Simulation summary

At the PET-OMAD-S (machine-learned potential) level, CdAs2 [I4122, #98] shows a volume of 24.8 Å³/atom.